DFT results

Compound	Space group	Functional	Remark	Lowest zone-centre optic mode frequency (negative when imaginary) [cm^-1]
NiAgBa2Sb2	P-6m2	r2SCAN meta-GGA	-	54.70
Sc5Sb4Se	Immm	MACE-MPA-0 (machine-learned potential)	-	59.80
C15 Pt2Ca	Fd-3m	DFT (PBEsol)	-	71.17
Ge7C	Pm	SevenNet-0 (machine-learned potential)	doubtful: it relaxed to a cell whose proportions differ from the given one's by over 8%	47.33
hexagonal close-packed Ru	-	DFT (PBEsol)	-	201.7
SnNaH	P21/m	DFT (PBEsol)	-	82.00
Sr2TeI2	R-3m	MACE-MPA-0+D3(BJ) (machine-learned potential)	-	46.51
SrCaFe2O4	I4/mmm	PET-OMat-S (machine-learned potential)	-	-147.8